First-principles data

HSE06 gives Na2HfTeO6 [P2_1/c, monoclinic] a calculated minimum vertical gap between the valence and conduction bands of 4.86 eV and a calculated band gap with SOC of 4.86 eV. r2SCAN+U predicts that Y2Mo2O7 [I4_1/a, tetragonal] has a calculated minimum vertical gap between the valence and conduction bands of 1.26 eV. r²SCAN predicts that CuAu-ordered GaAlAs2 [P-4m2, tetragonal] has a calculated minimum vertical gap between the valence and conduction bands of 1.55 eV. HSE06 predicts that bismuth(III) carbonate (Bi2(CO3)3) [R-3c, rhombohedral] has a calculated minimum vertical gap between the valence and conduction bands of 5.26 eV, a calculated band gap with SOC of 3.97 eV, a volumetric mass density of 5.11 g/cm3 and an energy relative to the most stable decomposition products of 80 meV/atom.